Simulation summary

transition-state theory on rev-vdW-DF2//r2SCAN+rVV10 predicts that Mo(C6H6)2 adsorbed on a full inhibitor layer of bis(dimethylamino)dimethylsilane (bound by SiMe2(NMe2)2 + H* → SiC4H12N* + C2H7N; 2.1 per nm²) on OH-terminated amorphous SiO2 (4.1 OH nm⁻²) (supercell area of 1.45 nm²) (remark: not checked against measurements; a structure isn't fully relaxed; one patch of a glass that a learned potential made; the slab has a lower form; with estimated vibrations) has an Arrhenius parameter Ea of molecular desorption at 250 °C of 0.56 eV, a log10[k_des,mol (s⁻¹)] at 150 °C of 9.7, a log10[k_des,mol (s⁻¹)] at 250 °C of 11.0 and a log10[k_des,mol (s⁻¹)] at 350 °C of 11.9.